DFT results

formula; space group; system; theory; remark; result
monoclinic NbVS4; C2/m; -; r²SCAN+D3(BJ); doubtful: the reference from which the result counts may be unsound; mixing enthalpy with respect to P63/mmc NbS2 and P63/mmc VS2 1.643 meV/atom
tetragonal Ba3In2O4S2; I4/mmm; neutral O monovacancy, 33-atom host supercell; N12; -; "computed maximum gap around the Fermi energy 0.380 eV; computed energy separation between the highest filled and lowest empty states 0.380 eV"
triclinic RhMnSe4; P-1; -; LDA; -; net magnetization 0.45 μB/atom
tetragonal MnHfAs2O8; I-4m2; neutral Mn-on-As antisite defect (site 2 of 2), 36-atom host supercell; r2SCAN; not the ground state; "computed maximum gap around the Fermi energy 0.850 eV; computed energy separation between the highest filled and lowest empty states 0.152 eV"
CaMgS2; Cmcm; -; HISS; -; computed minimum direct band gap 4.666 eV
Ba2HoNbO6; Fm-3m; -; HISS; -; maximum spin magnetic moment on a single atom 3.934 μB
monoclinic Ge5Si; P2_1/m; -; r²SCAN-L; -; effective mass of electrons 0.12 m_0
orthorhombic CrSCl; Pmmn; isolated sheet, 2L; vdW-DF; -; electron affinity χ 6.06 eV
rhombohedral HfTa2Nb2; R-3m; (0001) slab, 9.5 Å slab; BEEF-vdW; doubtful: it includes the strain energy of another functional's geometry; surface energy per unit area 2.67 J m-2
rhombohedral LiIrF6; R-3; Mg at the Li position, 1 of 4 replaced; MS0; doubtful: the cells may differ in a second way, such as a distortion that only some of them made, so their differences needn't come from the stated change; density of states within about 0.4 eV of the Fermi energy 0.367 states/eV per atom
rhombohedral Ag6Cu; R-3m; (11-20) slab, 4.3 Å slab; HISS; doubtful; density of states within about 0.2 eV of the Fermi energy 0.329 states/eV per atom
tetragonal ordered Hf0.8Ti0.2C; I4/m; (100) slab, 14.4 Å slab; rev-vdW-DF2; doubtful: it includes the strain energy of another functional's geometry; surface energy per unit area 2.80 J m-2
orthorhombic WNi2Co; Ama2; -; PBEsol; -; density of states within about 0.4 eV of the Fermi energy 0.806 states/eV per atom
Mg4Pt2PdAu; R-3m; (10-10) surface, 3.9 Å film; HSE06; doubtful: it includes the strain energy of another functional's geometry; surface energy per unit area 1.27 J m-2
BaNiGe2; P21/m; -; LDA; -; density of states within about 0.4 eV of the Fermi energy 0.621 states/eV per atom
Ni3Sn-type Ti3In; -; -; AM05; -; density of states within about 0.4 eV of the Fermi energy 1.293 states/eV per atom